formula; case; functional; remark; result
a 4-atom Ti cluster on bare TiC(100); lowest form found, unreacted with the surface; r2SCAN+rVV10; "this method missed its lab check; rests on an intact structure that is metastable against reacting with the surface"; "binding energy per atom against isolated adatoms (positive if bound) 0.35 eV; energy to detach one atom as an isolated adatom 0.54 eV; energy per atom relative to the bulk metal 0.74 eV; binding energy per atom against free atoms (positive if bound) 4.13 eV; energy to split into adsorbed clusters of 2 and 2 atoms 0.93 eV"
neutral C atom interacting with a neutral Fe atom in vacuum; head-on approach along the lowest potential curve found, at the stated c.m. energy; scalar-relativistic ωB97M-V; not checked against measurements; "distance of closest approach (at 1000 eV) 0.3351 Å; distance of closest approach (at 3000 eV) 0.2076 Å"
vacancy-compensated Y-doped Hf₀.₅Zr₀.₅O₂ in the antipolar Pbca structure, 6.25% Y on cation sites, 1.56% V_O on O sites; coherent with the (111) plane of the polar phase at -1% biaxial strain, in its own most stable orientation, one SQS supercell (Hf₁₅Zr₁₅Y₂O₆₃); DFT-LDA; not checked against measurements; "shortest edge of the pseudocubic cell 4.969 Å; middle edge of the pseudocubic cell 5.028 Å; longest edge of the pseudocubic cell 5.183 Å"
Ir_5 on clean α-MoO₃(010); minimum-energy surface-parallel geometry; r2SCAN+rVV10; the flat form isn't level; "shortest Ir-Ir distance within the cluster 2.35 Å; shortest distance to a surface O atom 1.91 Å; net Bader charge on the cluster 1.93 e; net Hirshfeld spin moment on the cluster 1.6 μB; adhesion energy against the free cluster frozen in this shape (positive if bound) 8.03 eV"
NiSi₂; densely packed step exposing a triangular microfacet (step B) on the (111) facet, fluorite structure, unreconstructed, terrace ending in a whole Si-Ni-Si layer, one layer high, from the vicinal (221) surface with terraces 11.0 Å wide, second lowest-energy edge termination in PBEsol at midway chemical potentials, whose least coordinated atom is Ni with 4 neighbours, with 1 fewer Si atom per period than the crystal and its terraces would have, for the Ni atom with 4 neighbours within 2.80 Å; DFT (PBEsol); -; "outward displacement from the bulk site (normal to the vicinal surface) -0.23 Å; mean change in its bond lengths from the bulk -3.5 %; centre of its occupied d states (relative to the Fermi level) -2.13 eV"
tin-doped monoclinic Hf₀.₅Zr₀.₅O₂, S.G. P21/c, 6.25% cation-site doping, 1.56% of O sites vacant and uncompensated; cell and ions relaxed to zero stress, single Hf₁₅Zr₁₅Sn₂O₆₃ SQS cell; r2SCAN+rVV10; -; "mean Born effective charge of Sn 3.98 e; mean Born effective charge of Hf 5.19 e; mean Born effective charge of Zr 5.27 e; mean Born effective charge of O -2.62 e"
electron-impact ion-pair formation from gas-phase NbCl₅(AsH₃) producing NbCl₅⁻ and AsH₃⁺; -; PBE0-D3(BJ)//ωB97X-D3(BJ); not checked against measurements; thermochemical threshold energy at 0 K 7.01 eV
amorphous oxide with a metal composition of In:Ga:Zn = 1:1:4; "Zn atom (bonded to 4 O; 2.45 Å from the defect) at interstitial H (charge +1; as a hydroxyl; nearest metals Zn at 2.5 Å, Zn at 2.5 Å, In at 2.6 Å, Zn at 2.7 Å and In at 2.7 Å)"; r2SCAN meta-GGA; "not checked against measurements; a learned potential made the glass; includes a lasting rearrangement of the glass; without the cell's charged background, about 0.2 eV higher per unit of positive charge; with the core hole its sign may differ"; "initial-state Zn 1s binding-energy shift (relative to its element's mean in the defect-free film) 0.04 eV; initial-state Zn 1s binding-energy shift (relative to the same atom without the defect) -0.01 eV"
tetragonal KNbO₃(001) film (space group P4mm) between two short-circuited SrO-terminated SrRuO₃(001) electrodes; tFE = 17 cation layers, NbO₂-terminated, cubic perovskite SrRuO₃ strained to the FE lattice, sharp interfaces, single domain; r2SCAN+rVV10; "the same calculation in HSE06 missed its lab check; carriers spilled into the film in r2SCAN+rVV10, so barriers and fields reflect a pinned band edge, not the interface"; "electron barrier (interface that the polarization points away from) 0.12 eV; electron barrier (interface that the polarization points toward) -0.51 eV; hole barrier (interface that the polarization points away from) 1.85 eV; hole barrier (interface that the polarization points toward) 2.49 eV"
O2 adsorbed on Ge(100)-(2×1), with one H on each dimer atom; coverage 0.78 per nm², intact; r2SCAN+rVV10; "not checked against measurements; at best metastable, as a reacted form is lower in r2SCAN+rVV10; a bond of the surface opens"; adsorption energy (negative if bound) -1.09 eV
h-BN monolayer, free-standing, with a 21.8° tilt grain boundary of 5- and 7-membered rings with like-atom N-N bonds, and one Rh atom; transition state for permeation through the layer; r2SCAN+rVV10; the highest hop lies on one face, not in the crossing; "height above the sheet's mid-plane 1.81 Å; Bader charge of Rh 0.30 e; Hirshfeld moment of Rh 0.58 μB; net spin moment 1 μB; shortest Rh-N distance 1.92 Å; shortest Rh-B distance 2.17 Å"
cuprite Cu₂O; Sb_Cu center; r2SCAN meta-GGA; -; "Bader charge of the Sb atom (defect charge +2) 0.94 e; Bader charge of the Sb atom (defect charge +1) 0.74 e; Bader charge of the Sb atom (defect charge 0) 0.51 e; Bader charge of the Sb atom (defect charge -1) 0.30 e; Bader charge of the Sb atom (defect charge -2) 0.15 e"
H-covered Si(110) with one adatom bound to each topmost Si; "etch step (*Si)(*SiH)SiF2 + HCl(g) → (*Si)SiClF2 + *SiH2 (HCl breaking the Si-Si chain bond; once the site has reacted with 1 HF), periodic slab with a lateral area of 1.25 nm²"; r2SCAN+rVV10; -; "Si-Cl distance at the transition state (a bond that the reaction forms) 2.60 Å; Si-H distance at the transition state (a bond that the reaction forms) 1.76 Å; Cl-H distance at the transition state (a bond that the reaction breaks) 1.67 Å; Si-Si distance at the transition state (a bond that the reaction breaks) 2.69 Å; lower bound on the transition state's imaginary frequency 679 cm-1"
RhCl(PF3)2 adsorbed on Rh(111) precovered with 3.8 NH per nm²; 1.57 nm² cell; rev-vdW-DF2; "this method missed its lab check on clean surfaces; it may split as it lands"; "adsorption energy (negative if bound) -3.31 eV; change in adsorption energy from the clean surface (positive if weaker) 0.02 eV"
baddeleyite-type HfO₂; H_O center, threefold-coordinated O site, charge state -1, H displaced off-site on relaxation, free-carrier scattering neglected, defect concentration 1×10²⁰ cm⁻³; HSE06 (partly with r2SCAN force constants) + T-matrix and Boltzmann transport; "the same calculation in r2SCAN missed its lab check on dopants that give free carriers; the defect's scattering is probably a little low; the change in the bonds probably reaches beyond the atoms calculated; the host's anharmonic force constants fit less well than usual; rough, as an atom is too loosely held to be harmonic"; "mean phonon-defect scattering rate (1.5 THz) 11 ns⁻¹; mean phonon-defect scattering rate (2 THz) 77 ns⁻¹; mean phonon-defect scattering rate (3 THz) 87 ns⁻¹; mean phonon-defect scattering rate (4 THz) 74 ns⁻¹; mean phonon-defect scattering rate (6 THz) 75 ns⁻¹; mean phonon-defect scattering rate (8 THz) 92 ns⁻¹"
vacuum-separated ZrO₂ (-101) slab containing 8 cation layers and constructed from the monoclinic structure (space group P21/c); exchange of one O for 2 Cl on both faces, 1 per face per 35 Å² cell; r2SCAN+rVV10; not checked against measurements; "mean bond length of Cl bound to 1 cation (at the surface) 2.38 Å; mean Bader charge of Cl bound to 1 cation (at the surface) -0.62 e; mean bond length of Cl bound to 2 cations (at the surface) 2.61 Å; mean Bader charge of Cl bound to 2 cations (at the surface) -0.67 e; mean bond length of O bound to 3 cations (at the surface) 2.10 Å; mean Bader charge of O bound to 3 cations (at the surface) -1.30 e"
underdense amorphous InGaZnO₄ of density 5.24 g/cm³; "In atom (neighbours O at 2.05, 2.07, 2.17, 2.19, 2.34 and 2.42 Å; nearest metal Zn at 3.02 Å), defect-free, melt-quenched sample 5"; r2SCAN ΔSCF; "not checked against measurements; a learned potential made the glass"; core-level In 3d binding-energy shift (relative to its element's mean in the defect-free film) 0.19 eV
Mn at the Σ3 (111)[1-10] symmetric tilt grain boundary in bcc Mo; Mo-site substitution, solute areal density 1.45 nm⁻²; DFT (PBEsol); the functionals differ on the solute's moment; magnetic moment of the Mn solute 0.00 μB
neutral Y atom interacting with a neutral Nb atom in vacuum; pair energy minus the sum of the isolated-atom energies, lowest state found; scalar-relativistic CCSD(T); not checked against measurements; "interaction energy (0.9 Å apart) 312.5 eV; interaction energy (1 Å apart) 198.8 eV; interaction energy (1.1 Å apart) 126.1 eV; interaction energy (1.2 Å apart) 80.51 eV; interaction energy (1.3 Å apart) 51.13 eV; interaction energy (1.4 Å apart) 31.61 eV"
bare W(110); "reaction Hf(MeCp)2Me(OMe) → C14H19HfO* + H* (by C-H scission; Hf(MeCp)2Me(OMe) = methoxo(methyl)bis(methylcyclopentadienyl)hafnium), 1.13 nm² cell"; RPBE//r2SCAN+rVV10; "r2SCAN+rVV10 missed its lab check on barriers; crowded by its periodic images; the adsorbed molecule has a nearly broken bond"; activation barrier (from the adsorbed state) 0.18 eV
isolated slab with 8 metal-atom layers built from bulk P42/nmc Hf₀.₅Zr₀.₅O₂ in the (100) orientation; Miller indices referred to a 3.6 × 3.6 × 5.2 Å cell, alternating Hf and Zr planes, 2 O each replaced by 2 F per surface per 37 Å² cell; r2SCAN+rVV10; not checked against measurements; energy of the crystal that it was cut from relative to the bulk monoclinic (P21/c) phase 94.5 meV per cation
gas-phase fragmentation reaction [Fe(CO)₃(PH₃)]⁺ → [PH₃]⁺ + Fe(CO)₃; -; ωB97M-V//ωB97X-D3(BJ); "not checked against measurements; a ground state's spin is unsure"; dissociation energy at 0 K 4.46 eV
CH₃O(a) → CH₃(a) + O(a) on the Co(0001) facet; -; harmonic transition-state theory on optB88-vdW//rev-vdW-DF2; the same calculation in rev-vdW-DF2 missed its lab check on barriers; "log10 of the forward rate constant in s⁻¹ (200 °C) -0.7; log10 of the forward rate constant in s⁻¹ (300 °C) 1.8; log10 of the forward rate constant in s⁻¹ (400 °C) 3.5; log10 of the backward rate constant in s⁻¹ (300 °C, per site at unit coverages) -2.3"
gaseous BaCl; name: barium monochloride; ωB97M-V//ωB97X-D3(BJ); not checked against measurements; "vertical ionization energy 4.87 eV; adiabatic ionization energy 4.87 eV; vertical electron affinity 0.94 eV; adiabatic electron affinity 1.01 eV; anion vertical detachment energy 0.99 eV"